DFT results

| Crystal | Space group | Case | Functional | Remark | Result |
|---|---|---|---|---|---|
| permingeatite (Cu3SbSe4) | - | point defect Ta_{Sb}, on 1 of 4 sublattice sites | PBEsol | - | density of states within about 0.4 eV of the Fermi level 0.362 states/eV per atom |
| Mg5RhHg | C2/m, No. 12 | - | r2SCAN | - | density of states within about 0.4 eV of the Fermi level 0.412 states/eV per atom |
| Fe2Si | P-3m1 | - | HSE06 | - | density of states within about 0.4 eV of the Fermi level 0.393 states/eV per atom; spin polarisation near the Fermi level -28.79 %; largest spin moment on one atom 3.001 μB |
| Ta2NbWRu2 | Cmmm | neutral Nb-on-Ru antisite, 24-atom cell | r2SCAN | - | density of states within about 0.4 eV of the Fermi level 0.473 states/eV per atom |
| BaMnP | P4/nmm, No. 129 | point defect S_{P}, on 1 of 8 sublattice sites | PBEsol | - | density of states within about 0.4 eV of the Fermi level 0.784 states/eV per atom; spin polarisation near the Fermi level -24.20 %; net spin moment of the cell 11.35 μB; largest spin moment on one atom 1.484 μB |
| IrNi6Cu | P4/mmm, No. 123 | point defect Mn_{Ir}, on 1 of 4 sublattice sites | r2SCAN | - | density of states within about 0.4 eV of the Fermi level 0.966 states/eV per atom; spin polarisation near the Fermi level -52.84 %; net spin moment of the cell 23.12 μB; largest spin moment on one atom 3.740 μB |
| Ge2Si3C2 | Cm | neutral C-on-Ge antisite (site 1 of 4), 42-atom cell | AM05 | - | density of states within about 0.4 eV of the Fermi level 0.130 states/eV per atom |
| Mg2ZrIr3 | Cmmm, No. 65 | - | optB88-vdW | - | density of states within about 0.4 eV of the Fermi level 0.285 states/eV per atom |
| Sr2Pd4Ge3Si | P-4m2, No. 115 | - | r2SCAN+SOC | - | density of states within about 0.4 eV of the Fermi level 0.479 states/eV per atom |
| α-molybdenum diboride | P6/mmm, No. 191 | neutral point defect C_{i}, 24 atoms per supercell | r2SCAN+rVV10 | - | density of states within about 0.4 eV of the Fermi level 0.331 states/eV per atom |
| Ti2Pt2SSe7 | P3m1, No. 156 | - | HSE06+D3(BJ) | doubtful: the average over energy may be far from the value at the Fermi level itself, and can even change the other way | density of states within about 0.4 eV of the Fermi level 0.170 states/eV per atom |
| Pd6Ag2Cu3 | R-3m, No. 166 | - | r2SCAN | - | density of states within about 0.4 eV of the Fermi level 0.687 states/eV per atom |
| YCo3Ga2 | P6/mmm, No. 191 | point defect La_{Y} (6-fold site), on 1 of 6 sublattice sites | PBEsol | - | density of states within about 0.4 eV of the Fermi level 1.011 states/eV per atom; spin polarisation near the Fermi level -27.79 %; net spin moment of the cell 5.327 μB; largest spin moment on one atom 0.720 μB |
| Hf2Ir2CoNiAl2 | P-4m2, No. 115 | - | HISS | - | density of states within about 0.4 eV of the Fermi level 0.315 states/eV per atom; spin polarisation near the Fermi level 32.70 %; largest spin moment on one atom 1.723 μB |
| CuIn | P63/mmc, No. 194 | - | r2SCAN | doubtful | density of states within about 0.4 eV of the Fermi level 0.378 states/eV per atom |
| K2BaTa3O9 | P-3m1, No. 164 | point defect Nb_{Ta} (site 2 of 2), on 1 of 6 sublattice sites | LAK | - | density of states within about 0.4 eV of the Fermi level 0.147 states/eV per atom |
| Ru6ZnSi5 | C2/m, No. 12 | point defect Pb_{Si} (site 1 of 3), on 1 of 10 sublattice sites | r2SCAN+rVV10 | - | density of states within about 0.4 eV of the Fermi level 0.297 states/eV per atom |
| Hf2TiCrN4 | I-4m2, No. 119 | - | HSE06 | - | density of states within about 0.4 eV of the Fermi level 0.266 states/eV per atom; spin polarisation near the Fermi level 16.82 %; largest spin moment on one atom 2.992 μB |
| Fe4Co6Ni5Pd | P1, No. 1 | - | HISS | - | density of states within about 0.4 eV of the Fermi level 0.211 states/eV per atom; spin polarisation near the Fermi level -5.22 %; largest spin moment on one atom 3.195 μB |
| Pt5Cu3 | R-3m | - | r2SCAN | - | density of states within about 0.4 eV of the Fermi level 0.692 states/eV per atom |
| SrCu7O12 | Im-3, No. 204 | point defect Fe_{Cu} (4-fold site), on 1 of 14 sublattice sites | HSE06 | - | density of states within about 0.4 eV of the Fermi level 0.192 states/eV per atom; spin polarisation near the Fermi level -0.32 %; net spin moment of the cell 3.863 μB; largest spin moment on one atom 3.456 μB |
| Zr3TiTe8 | C2/m, No. 12 | - | vdW-DF3-opt2 | - | density of states within about 0.4 eV of the Fermi level 0.390 states/eV per atom |
| La2Rh3PtP4 | C222, No. 21 | point defect Fe_{Rh} (4-fold site), on 1 of 9 sublattice sites | r2SCAN | - | density of states within about 0.4 eV of the Fermi level 0.414 states/eV per atom; spin polarisation near the Fermi level -3.33 %; net spin moment of the cell 3.42 μB; largest spin moment on one atom 2.465 μB |
| Ag5Al3 | R3m, No. 160 | point defect Li_{Ag} (site 4 of 5), on 1 of 20 sublattice sites | MS1 | doubtful | density of states within about 0.4 eV of the Fermi level 0.277 states/eV per atom |